Relaxed structures from a DFT study of these cases:
- a regular Sn-Al bond with added F near the interface of amorphous Al2O3 on SnO(001)
- a regular Sn-Al bond near the interface of amorphous Al2O3 on SnO(001)

They can include metastable forms and reference structures, such as a clean host or a free molecule. Learned potentials proposed many of the starting structures, and made any amorphous part.

A periodic cell (Al50FO123Sn48, charge -1), relaxed in r2SCAN+rVV10:
222
Lattice="10.7281 0 0 0 10.7281 0 0 0 28.4067" pbc="T T T"
Sn 9.934 4.743 1.647
Sn 7.146 7.403 1.648
Sn 1.748 2.005 1.718
Sn 7.082 1.993 1.672
Sn 4.51 4.609 1.671
Sn 9.714 10.13 1.663
Sn 1.822 7.413 1.844
Sn 4.306 9.982 1.875
O 8.53 3.402 2.714
O 5.668 0.601 2.825
O 3.211 5.99 2.817
O 5.897 5.965 2.777
O 8.581 6.09 2.773
O 0.36 8.789 2.794
O 0.311 0.729 2.854
O 8.338 0.738 2.921
O 3.167 3.303 2.893
O 5.845 3.284 2.928
O 0.475 3.411 2.906
O 0.547 6.101 2.907
O 5.725 8.641 2.864
O 8.413 8.775 2.865
O 2.974 0.628 2.964
O 3.04 8.649 3.131
Sn 7.229 4.69 3.942
Sn 9.765 2.078 3.993
Sn 1.844 4.673 4.036
Sn 9.803 7.425 3.983
Sn 7.071 10.06 4.023
Sn 4.439 1.978 4.057
Sn 4.518 7.259 4.054
Sn 1.614 10.083 4.089
Sn 1.767 1.898 6.514
Sn 7.129 1.967 6.51
Sn 4.534 4.563 6.511
Sn 9.897 4.653 6.504
Sn 1.805 7.263 6.517
Sn 7.171 7.335 6.508
Sn 4.401 9.925 6.517
Sn 9.76 10.011 6.517
O 5.736 0.576 7.577
O 3.172 3.195 7.622
O 8.534 3.337 7.614
O 3.198 5.877 7.624
O 5.887 5.941 7.614
O 8.567 6.022 7.611
O 0.395 8.632 7.586
O 3.047 0.51 7.659
O 0.375 0.589 7.653
O 8.415 0.656 7.676
O 0.482 3.272 7.658
O 5.853 3.263 7.738
O 0.526 5.951 7.702
O 3.095 8.555 7.715
O 5.768 8.624 7.664
O 8.447 8.698 7.707
Sn 4.454 1.874 8.81
Sn 9.816 1.96 8.803
Sn 1.853 4.567 8.805
Sn 7.217 4.644 8.803
Sn 4.491 7.235 8.812
Sn 9.851 7.321 8.809
Sn 1.723 9.929 8.812
Sn 7.083 10.014 8.814
Sn 1.806 1.712 11.272
Sn 7.109 1.892 11.341
Sn 4.618 4.454 11.308
Sn 9.915 4.506 11.256
Sn 1.892 7.143 11.291
Sn 7.112 7.297 11.325
Sn 9.729 10.02 11.262
Sn 4.449 9.858 11.386
O 5.662 0.621 12.306
O 3.235 3.02 12.335
O 8.59 6.006 12.311
O 0.419 8.488 12.291
O 0.388 0.454 12.417
O 8.478 0.664 12.374
O 0.528 3.117 12.378
O 3.232 5.712 12.392
O 0.555 5.803 12.445
O 5.913 5.899 12.424
O 3.028 0.353 12.51
O 8.574 3.34 12.453
O 8.545 8.691 12.534
O 5.889 3.248 12.638
O 3.102 8.399 12.574
O 5.787 8.594 12.605
Sn 9.863 7.233 13.363
Sn 1.921 4.365 13.497
Sn 4.493 1.78 13.634
Sn 9.807 1.867 13.586
Sn 1.688 9.806 13.62
Sn 7.257 4.628 13.668
Sn 4.494 7.096 13.714
Sn 7.157 9.605 13.909
F 7.445 7.633 14.634
O 10.479 4.559 15.602
Al 10.397 6.526 15.841
O 1.511 6.25 16.037
O 3.104 8.787 16.424
Al 1.379 4.519 16.484
O 0.111 8.192 16.661
O 8.963 6.056 16.914
Al 1.885 7.707 16.924
O 2.602 3.497 17.049
Al 9.539 4.384 17.081
O 8.893 0.047 17.3
O 0.575 1.606 17.307
O 8.638 2.971 17.567
Al 9.878 9.291 17.621
Al 3.876 9.787 17.576
O 5.805 4.032 17.665
Al 2.196 2.009 17.805
O 3.397 0.703 17.898
Al 9.703 1.525 17.86
O 0.293 4.686 18.04
O 8.321 8.546 17.981
O 5.661 9.408 17.972
Al 7.342 10.213 18.168
Al 6.968 2.976 18.358
Al 8.365 6.846 18.36
O 4.381 6.679 18.482
O 1.737 7.098 18.637
O 6.708 1.234 18.689
O 6.769 6.632 18.916
Al 5.739 5.144 19.004
Al 5.546 7.901 18.959
O 3.069 9.312 19.104
O 10.717 9.437 19.197
Al 0.498 5.904 19.336
O 9.588 1.246 19.587
O 9.46 6.186 19.578
O 2.202 1.943 19.676
Al 3.232 6.159 19.673
Al 3.017 0.278 19.807
O 7.089 4.077 19.793
Al 1.579 8.577 19.912
O 7.68 10.124 19.963
O 1.887 5.016 20.191
O 4.566 5.142 20.424
Al 9.539 10.086 20.431
Al 6.428 0.783 20.455
O 4.563 0.583 20.648
O 5.683 8.396 20.694
Al 2.095 3.308 20.799
O 0.543 7.281 20.766
O 2.993 7.35 21.025
Al 9.982 2.035 21.059
O 1.883 9.998 21.079
Al 9.419 6.688 21.346
O 8.942 8.476 21.299
O 6.243 2.298 21.419
Al 7.227 9.007 21.521
O 0.574 3.058 21.597
Al 7.246 3.889 21.559
O 10.054 0.41 21.82
O 3.558 3.167 21.801
O 8.847 3.152 21.823
O 7.865 5.806 21.888
Al 4.454 7.921 21.896
Al 4.621 1.792 21.961
Al 1.483 6.427 22.059
O 6.85 10.68 22.1
Al 4.338 4.844 22.213
O 10.577 5.59 22.346
O 4.984 6.494 22.724
Al 2.089 9.481 22.734
Al 10.106 3.908 22.921
O 2.625 5.286 22.893
O 6.012 4.322 23.005
O 3.851 9.213 22.955
Al 6.728 6.343 23.134
O 6.91 8.236 23.088
O 1.485 7.846 23.221
Al 10.499 0.575 23.529
Al 7.386 0.602 23.609
O 4.383 1.073 23.552
O 1.358 10.612 23.84
O 10.488 2.292 23.928
O 7.288 2.26 24.118
O 8.951 10.673 24.121
O 9.112 4.396 24.34
Al 4.662 9.97 24.351
O 3.993 3.665 24.646
Al 2.651 4.817 24.623
Al 5.861 3.346 24.667
O 7.144 6.618 24.841
O 6.412 10.389 24.817
Al 1.441 7.44 24.928
Al 6.931 8.431 24.893
Al 3.731 1.821 25.093
O 1.068 4.29 25.196
O 5.132 8.393 25.243
Al 8.386 2.974 25.42
O 2.883 6.429 25.402
O 10.665 6.713 25.456
Al 0.483 2.531 25.575
O 3.6 10.603 25.633
O 2.093 1.826 25.698
Al 10.083 5.018 25.699
O 1.425 8.902 25.811
Al 1.683 10.718 25.815
O 5.294 2.026 25.882
O 6.979 4.013 25.895
Al 9.095 10.587 25.911
O 10.691 0.58 25.979
O 8.467 8.85 26.019
Al 7.06 5.697 26.343
Al 4.315 7.196 26.288
Al 6.319 0.732 26.42
O 8.022 1.176 26.412
O 9.848 3.313 26.449
Al 9.586 7.54 26.669
O 8.765 5.962 26.855
O 5.537 6.205 26.98
O 3.423 8.227 27.425
Al 3.885 9.982 27.403
Al 1.598 8.669 27.607
O 5.534 10.483 27.576
O 2.128 10.392 27.689
O 10.671 8.141 27.881

A periodic cell (Al50FO123Sn48, charge -1), relaxed in r2SCAN+rVV10:
222
Lattice="10.7281 0 0 0 10.7281 0 0 0 28.4067" pbc="T T T"
Sn 7.276 2.027 1.607
Sn 4.708 4.657 1.613
Sn 10.157 4.814 1.591
Sn 7.319 7.445 1.588
Sn 9.882 10.188 1.62
Sn 1.95 2.071 1.68
Sn 4.437 10.025 1.839
Sn 1.972 7.485 1.85
O 8.753 3.449 2.615
O 6.094 5.997 2.736
O 3.402 6.066 2.742
O 8.776 6.14 2.701
O 5.833 0.628 2.757
O 0.492 0.808 2.792
O 5.872 8.677 2.791
O 8.561 8.814 2.804
O 0.503 8.874 2.799
O 8.509 0.789 2.891
O 6.068 3.312 2.873
O 3.385 3.375 2.86
O 0.698 3.483 2.868
O 0.728 6.165 2.916
O 3.149 0.709 2.953
O 3.18 8.704 3.138
Sn 9.956 2.145 3.929
Sn 7.444 4.724 3.868
Sn 9.96 7.481 3.946
Sn 4.646 2.033 4.008
Sn 2.055 4.736 3.999
Sn 4.706 7.305 4.001
Sn 7.231 10.101 3.96
Sn 1.778 10.169 4.066
Sn 1.986 2.024 6.427
Sn 7.344 1.995 6.428
Sn 4.785 4.653 6.426
Sn 10.146 4.712 6.412
Sn 2.094 7.388 6.428
Sn 7.451 7.364 6.412
Sn 4.649 10.024 6.431
Sn 10.002 10.076 6.426
O 0.594 0.696 7.547
O 3.391 3.333 7.54
O 8.757 3.358 7.491
O 3.491 6.019 7.543
O 6.175 5.984 7.54
O 0.68 8.747 7.503
O 6.054 8.683 7.511
O 5.954 0.625 7.557
O 3.274 0.655 7.555
O 8.632 0.675 7.594
O 6.072 3.309 7.641
O 0.705 3.377 7.609
O 8.847 6.045 7.562
O 0.807 6.055 7.562
O 8.735 8.71 7.612
O 3.377 8.693 7.655
Sn 4.671 1.975 8.727
Sn 10.035 2.024 8.71
Sn 2.106 4.696 8.712
Sn 7.474 4.675 8.711
Sn 4.798 7.336 8.716
Sn 10.144 7.385 8.708
Sn 7.341 10.031 8.725
Sn 1.976 10.06 8.713
Sn 2.018 1.955 11.146
Sn 10.18 4.576 11.109
Sn 2.338 7.341 11.095
Sn 10.078 10.043 11.102
Sn 7.346 1.936 11.216
Sn 4.889 4.622 11.203
Sn 7.576 7.298 11.204
Sn 4.764 9.989 11.236
O 0.987 5.947 12.066
O 0.877 8.693 12.06
O 3.41 3.294 12.236
O 8.768 3.268 12.249
O 0.611 0.63 12.256
O 3.303 0.619 12.292
O 8.658 0.577 12.285
O 6.315 5.949 12.337
O 3.638 5.992 12.339
O 9.014 5.951 12.3
O 6.226 8.642 12.311
O 5.99 0.587 12.412
O 0.71 3.292 12.356
O 6.073 3.267 12.438
O 8.943 8.646 12.377
O 3.532 8.658 12.462
Sn 10.417 7.312 13.23
Sn 2.158 4.639 13.399
Sn 4.667 1.952 13.524
Sn 10.067 1.95 13.483
Sn 7.567 4.623 13.541
Sn 2.021 10.007 13.454
Sn 7.479 9.96 13.523
Sn 4.92 7.299 13.558
F 8.609 7.087 14.947
O 10.227 4.474 15.655
Al 10.019 6.509 15.852
O 1.21 6.166 16.132
O 2.854 8.685 16.479
Al 1.109 4.463 16.552
O 10.587 8.144 16.689
O 2.318 3.339 16.92
Al 1.605 7.63 16.964
O 8.767 5.918 17.121
Al 9.342 4.278 17.173
O 0.348 1.433 17.372
O 8.647 10.685 17.361
O 8.422 2.864 17.62
Al 3.649 9.676 17.62
Al 9.645 9.213 17.68
Al 1.97 1.899 17.8
O 5.578 3.945 17.756
O 3.192 0.608 17.921
Al 9.476 1.42 17.923
O 5.448 9.32 18.023
O 0.105 4.534 18.141
O 8.107 8.449 18.085
Al 7.12 10.125 18.24
Al 6.761 2.894 18.425
O 4.186 6.611 18.545
Al 8.176 6.755 18.513
O 1.514 7.037 18.699
O 6.495 1.154 18.754
O 6.567 6.554 19.035
Al 5.35 7.827 19.032
Al 5.548 5.066 19.087
O 2.871 9.239 19.168
O 10.509 9.371 19.25
Al 0.31 5.811 19.397
O 9.367 1.172 19.654
O 2.028 1.891 19.686
Al 3.044 6.105 19.743
O 9.293 6.098 19.706
Al 2.836 0.217 19.842
O 6.916 4.005 19.854
Al 1.365 8.524 19.962
O 7.481 10.053 20.028
O 1.715 4.951 20.242
Al 6.24 0.716 20.519
O 4.381 5.081 20.498
Al 9.347 10.029 20.492
O 4.374 0.525 20.703
Al 1.921 3.239 20.831
O 5.497 8.34 20.762
O 0.369 7.233 20.856
Al 9.799 1.977 21.107
O 2.82 7.279 21.102
O 1.695 9.944 21.132
Al 9.269 6.636 21.445
O 8.765 8.421 21.367
O 6.066 2.235 21.479
O 0.397 2.995 21.631
Al 7.077 3.828 21.622
Al 7.047 8.947 21.578
O 9.885 0.356 21.873
O 3.371 3.102 21.856
O 8.676 3.091 21.895
Al 4.441 1.735 22.014
O 7.707 5.743 21.967
Al 4.279 7.854 21.965
Al 1.323 6.379 22.134
O 6.678 10.622 22.164
Al 4.162 4.78 22.282
O 10.426 5.53 22.435
O 4.819 6.432 22.799
Al 1.926 9.427 22.785
Al 9.947 3.847 22.981
O 2.459 5.229 22.965
O 3.688 9.161 23.009
O 5.845 4.258 23.063
O 6.748 8.178 23.146
Al 6.566 6.291 23.198
O 1.331 7.796 23.294
Al 10.355 0.528 23.572
O 4.229 1.019 23.608
Al 7.247 0.555 23.655
O 1.206 10.559 23.899
O 10.354 2.241 23.987
O 7.141 2.209 24.178
O 8.811 10.626 24.177
O 8.968 4.335 24.412
Al 4.519 9.922 24.39
Al 5.712 3.296 24.721
O 3.841 3.614 24.704
Al 2.497 4.764 24.693
O 7.009 6.568 24.9
Al 6.794 8.382 24.948
O 6.274 10.341 24.862
Al 1.297 7.39 24.998
Al 3.583 1.77 25.147
O 0.925 4.234 25.284
O 4.995 8.346 25.282
Al 8.239 2.921 25.485
O 2.742 6.378 25.465
O 10.525 6.658 25.528
Al 0.337 2.473 25.643
O 3.46 10.551 25.68
O 1.949 1.771 25.759
Al 9.946 4.96 25.769
O 5.146 1.977 25.935
O 1.278 8.853 25.882
Al 1.54 10.666 25.874
O 6.829 3.963 25.954
Al 8.96 10.538 25.964
O 10.552 0.531 26.053
O 8.339 8.8 26.082
Al 4.186 7.149 26.325
Al 6.188 0.686 26.442
Al 6.925 5.647 26.399
O 7.888 1.131 26.458
O 9.7 3.253 26.519
Al 9.455 7.485 26.747
O 8.627 5.905 26.925
O 5.407 6.171 27.038
Al 3.763 9.937 27.433
O 3.31 8.189 27.455
O 5.422 10.427 27.597
Al 1.481 8.616 27.673
O 2.01 10.342 27.754
O 10.558 8.062 27.962

A periodic cell (Al50FO123Sn48, net moment 1 μB), relaxed in r2SCAN+rVV10:
222
Lattice="10.7281 0 0 0 10.7281 0 0 0 28.4067" pbc="T T T"
Sn 7.066 1.973 1.679
Sn 1.734 2.072 1.724
Sn 4.5 4.647 1.685
Sn 9.925 4.766 1.655
Sn 7.119 7.383 1.66
Sn 9.684 10.146 1.667
Sn 1.8 7.483 1.868
Sn 4.275 10.012 1.89
O 8.524 3.382 2.694
O 0.286 0.79 2.833
O 5.883 5.96 2.837
O 3.199 6.061 2.82
O 8.567 6.068 2.808
O 0.325 8.849 2.835
O 5.643 0.594 2.87
O 5.836 3.276 2.925
O 3.158 3.375 2.922
O 0.468 3.471 2.944
O 0.532 6.163 2.923
O 5.689 8.634 2.855
O 8.379 8.757 2.863
O 2.949 0.701 2.973
O 8.314 0.719 2.958
O 3.002 8.72 3.178
Sn 9.746 2.101 3.991
Sn 1.833 4.74 4.049
Sn 7.224 4.667 3.952
Sn 9.775 7.444 3.995
Sn 7.04 10.042 4.03
Sn 4.419 2.013 4.065
Sn 4.494 7.293 4.069
Sn 1.579 10.158 4.096
Sn 7.126 1.898 6.471
Sn 1.785 2.005 6.493
Sn 4.553 4.582 6.5
Sn 9.93 4.677 6.515
Sn 1.771 7.348 6.527
Sn 7.17 7.25 6.499
Sn 4.364 9.96 6.482
Sn 9.731 9.998 6.493
O 8.566 3.265 7.531
O 5.71 0.522 7.604
O 0.353 0.671 7.567
O 3.203 5.976 7.579
O 5.729 8.57 7.574
O 3.03 0.618 7.655
O 8.384 0.583 7.712
O 5.885 3.2 7.702
O 3.206 3.293 7.664
O 0.521 3.358 7.717
O 5.899 5.882 7.692
O 8.586 5.958 7.701
O 8.418 8.619 7.692
O 0.347 8.71 7.668
O 3.048 8.662 7.747
O 0.523 6.054 7.766
Sn 9.805 1.948 8.735
Sn 4.463 1.897 8.804
Sn 7.241 4.55 8.799
Sn 1.885 4.659 8.827
Sn 4.477 7.271 8.758
Sn 9.82 7.348 8.834
Sn 7.031 9.94 8.787
Sn 1.696 10.048 8.796
Sn 9.923 4.193 10.995
Sn 9.868 10.228 11.035
Sn 6.912 7.169 11.086
Sn 1.928 1.919 11.208
Sn 4.748 4.413 11.249
Sn 2.18 7.179 11.156
Sn 7.16 1.694 11.268
Sn 4.368 9.89 11.286
O 0.411 0.723 12.232
O 8.664 2.99 12.244
O 8.804 5.576 12.202
O 0.264 8.856 12.239
O 3.44 5.839 12.277
O 8.257 8.292 12.315
O 5.677 8.459 12.312
O 5.764 0.398 12.438
O 3.346 3.153 12.376
O 0.617 3.341 12.408
O 8.461 0.337 12.461
O 3.068 0.509 12.464
O 6.005 3.08 12.516
O 6.077 5.776 12.484
O 0.894 6.181 12.546
Sn 9.917 7.197 12.46
O 3.048 8.534 12.58
Sn 2.024 4.542 13.507
Sn 7.137 9.739 13.533
Sn 4.533 1.794 13.643
Sn 9.942 1.884 13.579
Sn 7.417 4.439 13.551
Sn 1.685 9.937 13.577
Sn 4.555 7.145 13.65
F 9.707 7.171 14.514
O 10.501 4.582 15.634
Al 10.418 6.509 15.951
O 1.524 6.258 16.074
O 3.097 8.801 16.416
Al 1.384 4.534 16.554
O 0.122 8.182 16.7
O 2.603 3.469 17.018
O 8.948 6.037 16.956
Al 1.902 7.717 16.971
Al 9.541 4.366 17.113
O 8.89 0.034 17.32
O 0.561 1.619 17.316
O 8.636 2.956 17.581
Al 3.874 9.786 17.589
O 5.811 4.031 17.685
Al 9.876 9.279 17.656
Al 2.191 1.998 17.816
O 3.398 0.703 17.897
Al 9.698 1.51 17.894
O 8.317 8.525 17.99
O 5.657 9.399 17.988
O 0.295 4.698 18.07
Al 7.338 10.203 18.198
Al 6.966 2.967 18.387
Al 8.36 6.832 18.412
O 4.364 6.686 18.498
O 6.708 1.225 18.71
O 1.732 7.095 18.669
O 6.757 6.628 18.942
Al 5.742 5.132 19.037
Al 5.534 7.898 18.99
O 3.05 9.314 19.106
O 10.709 9.428 19.229
Al 0.499 5.907 19.389
O 9.583 1.24 19.616
O 9.459 6.172 19.617
O 2.2 1.941 19.682
Al 3.234 6.157 19.708
Al 3.012 0.274 19.829
O 7.092 4.07 19.817
Al 1.581 8.572 19.947
O 7.678 10.111 19.985
O 1.894 5.005 20.203
O 4.569 5.144 20.449
Al 6.424 0.776 20.482
Al 9.534 10.075 20.47
O 4.559 0.579 20.665
O 5.674 8.395 20.719
Al 2.091 3.3 20.819
O 0.541 7.274 20.798
O 2.989 7.356 21.048
Al 9.976 2.027 21.091
O 1.888 9.997 21.101
O 8.934 8.466 21.329
O 6.237 2.294 21.438
Al 9.408 6.679 21.389
O 0.568 3.055 21.612
Al 7.24 3.882 21.59
Al 7.219 9 21.552
O 10.052 0.402 21.849
O 3.554 3.163 21.816
O 8.841 3.147 21.85
O 7.854 5.801 21.916
Al 4.45 7.92 21.929
Al 4.616 1.788 21.983
Al 1.475 6.431 22.103
O 6.849 10.677 22.121
Al 4.331 4.838 22.243
O 10.572 5.586 22.376
O 4.974 6.489 22.752
Al 2.085 9.485 22.762
O 2.617 5.284 22.917
Al 10.099 3.903 22.952
O 6.005 4.318 23.029
O 3.846 9.213 22.981
O 6.894 8.231 23.115
Al 6.716 6.336 23.165
O 1.479 7.85 23.251
Al 7.375 0.602 23.635
Al 10.491 0.574 23.563
O 4.377 1.073 23.574
O 10.484 2.294 23.948
O 1.353 10.615 23.864
O 7.279 2.261 24.144
O 8.939 10.672 24.146
O 9.1 4.395 24.366
Al 4.654 9.97 24.377
Al 2.641 4.819 24.65
Al 5.851 3.345 24.695
O 3.984 3.667 24.664
O 6.402 10.39 24.842
O 7.132 6.616 24.87
Al 6.919 8.43 24.922
Al 1.431 7.444 24.961
Al 3.72 1.823 25.113
O 1.057 4.294 25.217
O 5.121 8.395 25.273
O 2.872 6.431 25.429
Al 8.373 2.975 25.45
O 10.654 6.716 25.485
Al 0.474 2.536 25.598
O 2.083 1.831 25.721
Al 10.072 5.021 25.725
O 3.588 10.605 25.653
O 1.409 8.908 25.84
Al 1.67 10.724 25.836
O 5.281 2.026 25.907
O 6.967 4.013 25.925
Al 9.082 10.588 25.936
O 10.678 0.584 25.995
O 8.453 8.851 26.047
Al 4.303 7.199 26.319
Al 6.306 0.731 26.446
O 8.01 1.177 26.441
Al 7.048 5.698 26.373
O 9.839 3.314 26.475
Al 9.573 7.543 26.696
O 8.754 5.964 26.885
O 5.526 6.21 27.014
Al 3.87 9.987 27.416
O 3.408 8.233 27.453
Al 1.582 8.682 27.634
O 5.518 10.485 27.605
O 2.115 10.404 27.712
O 10.653 8.15 27.912

A periodic cell (Al50FO123Sn48, net moment 1 μB), relaxed in r2SCAN+rVV10:
222
Lattice="10.7281 0 0 0 10.7281 0 0 0 28.4067" pbc="T T T"
Sn 7.098 1.948 1.698
Sn 1.764 1.991 1.734
Sn 4.504 4.6 1.702
Sn 9.92 4.71 1.671
Sn 7.141 7.358 1.679
Sn 9.735 10.091 1.681
Sn 1.824 7.397 1.861
Sn 4.332 9.962 1.887
O 8.531 3.355 2.76
O 5.883 5.936 2.836
O 8.566 6.039 2.827
O 0.372 8.768 2.845
O 5.695 0.569 2.879
O 0.34 0.708 2.873
O 3.166 3.3 2.935
O 5.843 3.253 2.938
O 0.475 3.391 2.932
O 3.201 5.98 2.868
O 0.533 6.082 2.926
O 5.74 8.611 2.903
O 8.427 8.727 2.885
O 3.003 0.627 2.99
O 8.364 0.691 2.958
O 3.05 8.644 3.156
Sn 9.783 2.041 4.012
Sn 7.221 4.646 3.973
Sn 9.806 7.39 4.006
Sn 7.091 10.018 4.047
Sn 4.448 1.961 4.075
Sn 1.834 4.659 4.057
Sn 4.513 7.248 4.086
Sn 1.639 10.072 4.105
Sn 1.786 1.912 6.527
Sn 7.145 1.909 6.518
Sn 4.518 4.567 6.525
Sn 9.883 4.615 6.511
Sn 1.792 7.276 6.523
Sn 7.155 7.277 6.519
Sn 4.421 9.932 6.531
Sn 9.78 9.975 6.522
O 5.765 0.543 7.636
O 0.403 0.584 7.648
O 8.536 3.265 7.621
O 3.174 5.91 7.634
O 8.539 5.95 7.641
O 0.401 8.629 7.634
O 3.081 0.546 7.679
O 8.441 0.587 7.693
O 3.173 3.225 7.659
O 5.854 3.227 7.703
O 0.485 3.269 7.675
O 0.498 5.948 7.691
O 5.861 5.908 7.67
O 3.091 8.591 7.71
O 5.769 8.592 7.658
O 8.452 8.63 7.685
Sn 4.471 1.881 8.826
Sn 9.83 1.924 8.811
Sn 1.837 4.586 8.819
Sn 7.206 4.584 8.813
Sn 4.472 7.243 8.825
Sn 9.838 7.284 8.817
Sn 1.74 9.947 8.824
Sn 7.105 9.953 8.824
Sn 9.944 4.485 11.235
Sn 9.792 9.949 11.236
Sn 1.82 1.787 11.266
Sn 7.164 1.861 11.316
Sn 4.591 4.486 11.268
Sn 1.818 7.195 11.311
Sn 7.088 7.221 11.274
Sn 4.396 9.867 11.347
O 3.244 3.116 12.322
O 3.223 5.819 12.348
O 8.593 5.872 12.254
O 0.397 0.5 12.359
O 5.756 0.488 12.402
O 8.445 0.514 12.433
O 0.556 3.149 12.404
O 8.61 3.2 12.359
O 0.532 5.826 12.421
O 5.888 5.831 12.421
O 0.347 8.528 12.363
O 5.751 8.542 12.445
O 8.471 8.603 12.356
O 3.065 0.465 12.49
O 5.894 3.175 12.489
O 3.058 8.512 12.535
Sn 9.684 7.217 13.404
Sn 1.921 4.461 13.499
Sn 4.505 1.835 13.612
Sn 9.844 1.863 13.583
Sn 7.26 4.636 13.646
Sn 7.113 9.832 13.621
Sn 1.69 9.873 13.627
Sn 4.52 7.146 13.672
F 7.537 7.164 14.27
O 10.488 4.564 15.605
Al 10.409 6.539 15.849
O 1.516 6.263 16.043
O 3.1 8.804 16.408
Al 1.376 4.536 16.515
O 0.117 8.212 16.647
O 8.969 6.068 16.913
Al 1.889 7.724 16.933
O 2.603 3.492 17.016
Al 9.541 4.394 17.087
O 8.889 0.058 17.292
O 0.569 1.619 17.294
O 8.637 2.981 17.559
Al 9.877 9.304 17.617
Al 3.874 9.795 17.572
O 5.809 4.048 17.659
Al 2.193 2.014 17.796
O 3.397 0.714 17.885
Al 9.7 1.534 17.859
O 0.296 4.699 18.047
O 8.32 8.553 17.968
O 5.658 9.417 17.969
Al 7.339 10.224 18.168
Al 6.967 2.987 18.358
Al 8.366 6.856 18.363
O 4.374 6.696 18.48
O 1.73 7.112 18.637
O 6.707 1.245 18.686
O 6.767 6.644 18.911
Al 5.741 5.154 19.005
Al 5.544 7.912 18.961
O 3.059 9.326 19.095
O 10.712 9.447 19.194
Al 0.497 5.919 19.348
O 9.585 1.258 19.584
O 9.459 6.195 19.58
O 2.201 1.956 19.665
Al 3.234 6.172 19.679
Al 3.016 0.29 19.804
O 7.09 4.087 19.791
Al 1.575 8.591 19.913
O 7.678 10.133 19.96
O 1.891 5.027 20.187
O 4.57 5.158 20.425
Al 9.535 10.096 20.432
Al 6.426 0.794 20.454
O 4.561 0.595 20.645
O 5.681 8.406 20.696
Al 2.094 3.318 20.796
O 0.541 7.293 20.769
O 2.99 7.364 21.026
Al 9.978 2.049 21.055
O 1.882 10.013 21.077
O 8.939 8.487 21.3
O 6.242 2.31 21.419
Al 9.414 6.7 21.351
Al 7.224 9.018 21.524
O 0.571 3.069 21.594
Al 7.244 3.902 21.56
O 10.049 0.423 21.816
O 3.556 3.18 21.799
O 8.844 3.164 21.826
O 7.861 5.819 21.89
Al 4.452 7.933 21.898
Al 4.619 1.805 21.958
Al 1.481 6.443 22.065
O 6.85 10.692 22.1
Al 4.336 4.856 22.215
O 10.576 5.603 22.349
O 4.981 6.507 22.73
Al 2.087 9.497 22.734
Al 10.104 3.921 22.922
O 2.623 5.301 22.896
O 6.011 4.334 23.008
O 3.849 9.226 22.956
Al 6.725 6.355 23.139
O 6.906 8.25 23.094
O 1.483 7.863 23.223
Al 10.496 0.593 23.522
Al 7.386 0.618 23.608
O 4.384 1.087 23.552
O 1.353 10.628 23.841
O 10.488 2.307 23.932
O 7.289 2.275 24.127
O 8.951 10.692 24.125
O 9.112 4.412 24.345
Al 4.665 9.987 24.344
O 3.993 3.682 24.647
Al 2.65 4.834 24.624
Al 5.861 3.362 24.669
O 7.14 6.633 24.849
O 6.413 10.405 24.821
Al 1.443 7.456 24.929
Al 6.931 8.446 24.898
Al 3.73 1.843 25.088
O 1.069 4.306 25.204
O 5.132 8.414 25.258
Al 8.386 2.994 25.424
O 2.884 6.446 25.407
O 10.669 6.73 25.467
Al 0.482 2.548 25.578
O 3.594 10.613 25.625
O 2.093 1.842 25.699
Al 10.087 5.034 25.701
Al 1.677 0.011 25.804
O 1.419 8.921 25.813
O 5.289 2.041 25.884
O 6.977 4.03 25.903
Al 9.094 10.608 25.912
O 10.69 0.598 25.996
O 8.472 8.868 26.032
Al 4.317 7.207 26.294
Al 6.315 0.746 26.42
O 8.018 1.188 26.428
Al 7.061 5.714 26.35
O 9.848 3.33 26.456
Al 9.593 7.557 26.677
O 8.767 5.982 26.869
O 5.542 6.226 27.001
O 3.418 8.239 27.435
Al 3.883 9.993 27.371
Al 1.6 8.692 27.597
O 5.519 10.513 27.59
O 2.138 10.408 27.699
O 10.684 8.146 27.902
